compound  symmetry  method  formation energy [eV per atom]
orthorhombic Mg₄AsBrCl₄  Amm2  DFT-LDA  -1.55